Computed values

r²SCAN predicts that Fe2Al in Cmcm has a colour parameter L* of 76, a CIELAB a* (+ red, − green) of 1, a yellowness (b*) of 3 and a C* of 4. r²SCAN predicts that scandium(III) sulfide in C2/m has a m_e* of 0.50 mₑ. r²SCAN gives Rh2O3(II)-type alumina an average net Bader charge per Al atom of 2.59 e and an average net Bader charge per O atom of -1.72 e. r²SCAN gives LaPd4CuZn2 in R-3m a minimum Pd–Cu interatomic distance of 2.52 Å, a minimum Pd–Zn interatomic distance of 2.58 Å and a minimum La–Pd interatomic distance of 3.04 Å.